Q: What does GGA-PBEsol give for Ca2AuBi in Fm-3m (-1.5% biaxial strain in the (001) plane)?
A: The energy relative to the unstrained cell is 4.125 meV/atom and the mean in-plane stress, positive in tension is -1.642 GPa.

Q: What does PET-OMat-S (machine-learned potential) give for rocksalt TaC (biaxial ε∥ = -0.8%, (110) plane)?
A: The energy relative to the unstrained cell is 2.690 meV/atom and the mean in-plane stress, positive in tension is -4.907 GPa.

Q: What does GGA-PBEsol give for ordered Cd0.25Zn0.75Se in R3m, rhombohedral (biaxial ε∥ = +1.2%, (11-20) plane)?
A: The energy relative to the unstrained cell is 2.299 meV/atom and the mean in-plane stress, positive in tension is 1.288 GPa.

Task: estimate the LDA result for InN in F-43m (+2.4% biaxial strain in the (001) plane).
Answer: energy relative to the unstrained cell 6.894 meV/atom and mean in-plane stress, positive in tension 3.064 GPa